Relaxed structures from a DFT study of the reaction Ti(N(CH3)2)3(Cp)* → Ti(cyclo[CCHCHCHCH])(N(CH3)2)3* + H* on Si-terminated C54-TiSi2(111) precovered with 7.7 CH3 per nm²

They can include metastable forms and reference structures, such as a clean host or a free molecule. Learned potentials proposed many of the starting structures, and made any amorphous part.

A slab (C14H42Si64Ti32), relaxed in rev-vdW-DF2 with the first 40 atoms held:
152
Lattice="13.9682 0 0 -5.9337 13.0041 0 0 0 30" pbc="T T F"
Si 10.981 0.555 6
Si 1.509 2.181 6
Si 6.006 3.806 6
Si 10.502 5.432 6
Si 1.03 7.057 6
Si 5.526 8.683 6
Si -3.946 10.308 6
Si 0.551 11.934 6
Si 8.08 1.548 6.934
Si -1.392 3.174 6.934
Si 3.104 4.799 6.934
Si 7.601 6.425 6.934
Si -1.871 8.05 6.934
Si 2.625 9.676 6.934
Si 7.122 11.301 6.934
Si -2.35 12.927 6.934
Ti 13.449 0.798 7.256
Ti 3.977 2.423 7.256
Ti 8.473 4.049 7.256
Ti -0.999 5.674 7.256
Ti 3.498 7.3 7.256
Ti 7.994 8.925 7.256
Ti -1.478 10.551 7.256
Ti 3.019 12.176 7.256
Ti 6.051 0.165 8.19
Ti 10.548 1.791 8.19
Ti 1.076 3.416 8.19
Ti 5.572 5.042 8.19
Ti 10.068 6.667 8.19
Ti 0.597 8.293 8.19
Ti 5.093 9.918 8.19
Ti -4.379 11.544 8.19
Si 1.948 1.04 8.512
Si 6.445 2.666 8.512
Si 10.941 4.291 8.512
Si 1.469 5.917 8.512
Si 5.965 7.542 8.512
Si -3.506 9.168 8.512
Si 0.99 10.793 8.512
Si 5.486 12.419 8.512
Si 8.516 0.442 9.426
Si 13.002 2.098 9.431
Si 3.072 8.562 9.422
Si 3.529 3.668 9.482
Si 8.031 5.322 9.461
Si -1.446 7.003 9.465
Si 7.531 10.227 9.476
Si -1.931 11.851 9.5
Si 8.846 2.918 9.679
Si -0.643 4.576 9.695
Si 3.846 6.145 9.728
Si 8.339 7.793 9.716
Si 3.357 11.02 9.69
Si 7.837 12.672 9.726
Si 4.381 1.246 9.775
Si -1.119 9.479 9.784
Si 5.948 3.926 10.54
Si 10.478 5.558 10.539
Si 0.975 7.124 10.465
Si 5.505 8.747 10.524
Si -4.043 10.372 10.528
Si 1.46 2.265 10.576
Si 10.965 0.638 10.652
Si 0.463 12.019 10.795
Ti 6.871 1.619 11.007
Ti 11.291 3.175 11.01
Ti 1.841 4.741 11.127
Ti 6.316 6.374 11.14
Ti 1.399 9.578 11.101
Ti -3.133 8.048 11.164
Ti 5.857 11.224 11.242
Ti -3.817 12.819 11.2
Ti 2.983 12.271 11.808
Ti 13.362 0.924 11.879
Ti 3.996 2.381 11.933
Ti 8.457 4.081 11.912
Ti -1.1 5.827 11.894
Ti 3.498 7.34 11.902
Ti 7.905 8.989 11.9
Ti -1.649 10.822 11.941
Si 9.298 1.688 12.127
Si -0.25 3.448 12.079
Si 3.768 9.865 12.114
Si 8.702 6.635 12.322
Si 4.252 4.934 12.427
Si -0.85 8.447 12.491
Si 1.093 7.038 12.771
Si 8.066 11.51 12.811
Si 5.703 0.325 12.85
Si 1.601 2.018 13.047
Si 6.185 3.473 13.037
Si 10.674 5.111 12.958
Si -3.903 10.012 13.011
Si 5.577 8.668 13.087
H 1.303 10.195 13.104
Si 3.481 0.069 13.332
C 2.338 10.573 13.315
Si 4.988 12.868 13.394
H 2.204 11.637 13.63
H 11.46 2.381 13.802
H 12.995 1.52 13.881
C 11.893 1.411 14.062
H 8.625 3.932 14.098
C 3.909 5.835 14.128
H 3.534 6.889 14.1
C 8.346 7.32 14.097
H 7.982 8.377 14.129
C -0.77 9.48 14.149
H -1.073 10.561 14.092
H 2.636 10.062 14.244
C 9.628 4.348 14.402
H 7.615 0.461 14.544
H 7.543 6.708 14.531
H 0.258 9.474 14.535
C 6.568 0.118 14.567
H 3.12 5.267 14.646
H 4.821 5.861 14.737
H 9.233 7.289 14.739
C 7.992 11.843 14.726
C 1.518 2.512 14.915
H 10.159 3.52 14.892
H -1.422 9.035 14.906
C -3.776 9.676 14.921
H 0.599 12.086 14.936
H 0.914 3.432 14.957
C 6.207 3.425 14.975
C 5.492 8.666 15.026
H 7.533 12.802 14.984
H 9.397 5.126 15.143
H -3.306 8.693 15.06
H 4.265 11.054 15.074
C 4.639 12.081 15.116
H 11.857 1.3 15.159
H 7.416 11.045 15.217
H -4.972 11.838 15.157
H 6.028 0.741 15.291
H 2.51 2.726 15.337
H 7.019 2.779 15.34
C -2.518 13 15.252
H 5.25 3.069 15.386
H 6.391 4.441 15.361
H 5.859 7.718 15.44
H 4.45 8.793 15.361
H 9.204 9.647 15.394
H -3.163 10.425 15.436
H 1.027 1.741 15.529
H 6.098 9.478 15.452
H -1.913 12.157 15.616
H 3.864 12.708 15.593
H 3.843 0.917 15.672
H -3.533 12.894 15.651
H 5.523 12.097 15.767
